{"formula": "tungsten diselenide (WSe2)", "sg": "P6_3/mmc", "case": "carriers: holes, per-atom: 0.02", "xc": "DFT (r2SCAN)", "SC transition temperature (r2SCAN, hole-doped, 0.02 h⁺/atom) [K]": 0.0, "superconducting Tc from an anisotropic r2SCAN calculation at a hole concentration of 0.02 per atom [K]": 0.0, "λ (r2SCAN, 0.02 holes/atom)": 0.10, "ω_log (r2SCAN, 0.02 holes/atom) [meV]": 15.9}